When one impact of a neutral 25 eV Ar atom on (100)-oriented Si₀.₅Ge₀.₅ (2×1 surface reconstruction, termination of 1 Cl/dimer atom) (incident along the surface normal, aim point 0.1 Å from the topmost Si, trajectory 0.64 Å from Cl (1.9 Å above the top) and 0.10 Å from a top Si, T = 0 K) is calculated with r2SCAN molecular dynamics (remark: not checked against measurements; one trajectory, not a mean), the rotational and vibrational kinetic energy of the GeCl2 ejected from the front (as it comes clear) is 0.83 eV.